{"formula": "tetragonal SrIr2Si2", "sg": "I4/mmm", "case": "spin-restricted", "xc": "r²SCAN", "mean atomic volume [Å³ per atom]": 17.9}
{"formula": "hexagonal Cs3OI", "sg": "P63/mmc", "xc": "HSE", "theoretical direct band gap [eV]": 2.94}
{"formula": "LuTaC2", "sg": "R-3m", "xc": "r²SCAN", "bulk modulus [GPa]": 231}
{"formula": "ZrFe5Si3", "sg": "P63/m", "xc": "r²SCAN", "ρ_calc [g/cm³]": 6.44, "energy relative to competing phases [meV/atom]": 69, "cohesive energy Ec [eV per atom]": 5.12, "electronic density of states at the Fermi level N(EF) [per eV per atom]": 0.59}